DFT results

At the DFT (PBE) level, the cesium rubidium iron arsenide CsRbFe4As4 (Cmmm) (biaxially strained by -2.4% in the (100) plane) shows a longest Cs–neighbour distance in the first coordination sphere of 3.735 angstrom and a perpendicular strain ε⊥ along the (100) normal of 1.334 %.
At the DFT-LDA level, the cesium zinc sulfide Cs2ZnS2 (Ibam) (biaxially strained by +3% in the (001) plane) shows a longest Cs–neighbour distance in the first coordination sphere of 3.949 angstrom and a perpendicular strain ε⊥ along the (001) normal of -1.227 %.
According to DFT-LDA, the cesium lead zinc bromide Cs2PbZnBr6 (Pmm2) (under an applied pressure of 1 GPa) has a longest Cs–neighbour distance in the first coordination sphere of 4.119 angstrom and a volumetric change of -3.435 %.
At the DFT (PBEsol) level, Cs2Ni3P2I2 (Fmm2) (-0.5% biaxial strain in the (100) plane) shows a longest Cs–neighbour distance in the first coordination sphere of 3.860 angstrom and a perpendicular strain ε⊥ along the (100) normal of 0.357 %.
According to DFT (PBE), the cesium strontium bromide CsSrBr3 (Pnma) (biaxially strained by +1% in the (001) plane) has a longest Cs–neighbour distance in the first coordination sphere of 4.141 angstrom and a perpendicular strain ε⊥ along the (001) normal of -1.160 %.
According to DFT (PBEsol), CsSrCl3 (Cm) (+1.5% uniaxial strain along [100], other dimensions held) (remark: doubtful) has a longest Cs–neighbour distance in the first coordination sphere of 4.386 angstrom.
According to DFT (PBE), CsLuS2O8 (C2/m) (+1.5% biaxial strain in the (100) plane) has a longest Cs–neighbour distance in the first coordination sphere of 3.700 angstrom and a perpendicular strain ε⊥ along the (100) normal of -0.793 %.